Calculations on Cr12AlGaGe2 (Fm-3) with N12 (remark: doubtful: it includes the strain energy of another functional's geometry) yield an energy of mixing ΔE_mix (reference states: Cr6GaGe and Cr6AlGe, both in space group Pm-3) of -0.769 meV/atom.